Computed values

trigonal EuZn2PAs (P3m1, No. 156), shear strain of +2.4% between the [11-20] and [1-100] directions by PBE => mean nearest-neighbour distance 2.591 Å, minimum first-shell distance around As 2.516 Å, longest As bond length in the first coordination shell 2.631 Å
tetragonal InGaAs2 (P-4m2, No. 115), at the lattice parameters of InGaP2 by PBE => mean nearest-neighbour distance 2.449 Å, ⟨d⟩ from the As site to its 4 NNs 2.484 Å